- Li$_2$Mg$_3$As$_2$S (P4/mmm, no. 123): PET-OMAD-S (machine-learned potential) (remark: without LO-TO splitting) highest Γ-point phonon frequency 407 1/cm